| Formula | Symmetry | Case | Method | Theoretical direct band gap [eV] |
|---|---|---|---|---|
| Cu$_2$GaScO$_4$ | P-3m1 | using the Cu$_2$GaAlO$_4$ cell parameters | WC | 1.909 |